Calculated properties

Within r2SCAN+rVV10, Ag8Cd3MnSn3SiTe12S4 (Pm) is found to have a density of 5.73 g/cc, a ΔE vs. competing phases of 95 meV/atom and an E_coh per atom of 3.08 eV per atom. Within r2SCAN+U+rVV10, V2NiF12 (P2_1) is found to have a calculated band gap of 2.5 eV. Sc3ZrSi3Bi (Cmcm) was studied in r2SCAN+rVV10, where its volume equals 20 Å^3/atom. Within r2SCAN+rVV10, Bi2K (C2/m) is found to have a bulk modulus B of 20 GPa. W8Ca7RaO32 (P-4) was studied in r2SCANh, where its heat of formation equals -2.8 eV per atom. Within r2SCAN, Ag2Nb3O9 (P1) is found to have a net spin moment of 0.1 μ_B/atom. La2MgO4 (Cmce) was studied in r2SCAN, where its bulk modulus B equals 129 GPa. Within r2SCAN, GeAs2O7 (P21) is found to have a net spin moment of 0.0 μ_B/atom. Within r2SCAN, the Ni3Th3Sb4 (110) surface (I-43d) (remark: on (110), with the saddle 0.37 eV below the gas) is found to have a r2SCAN activation energy for NH3 dissociation from the gas phase of 0.00 eV. Within r2SCAN, ScYLa2O6 (P2_1/c) is found to have a G of 72 GPa and a Young's modulus of elasticity of 187 GPa. Within r2SCAN, orthorhombic CdP2 is found to have a bulk modulus B of 62 GPa. Within r2SCAN+rVV10, the Cd3Mg3Cs4Te8 (112) surface (I222) is found to have a γ_surf of 0.4 J/m2. PbGe12Si11O48 (C2) was studied in r2SCAN, where its heat of formation equals -2.3 eV per atom. Mg6Be6PbSn11P24 (C2) was studied in r2SCANh, where its net spin moment equals 0.0 μ_B/atom. CdAg2GeS4 (Pc) was studied in r2SCAN+rVV10, where its net spin moment equals 0.0 μ_B/atom. Within r2SCAN+D4, VO5As (P4/n) is found to have a net spin moment of 0.0 μ_B/atom.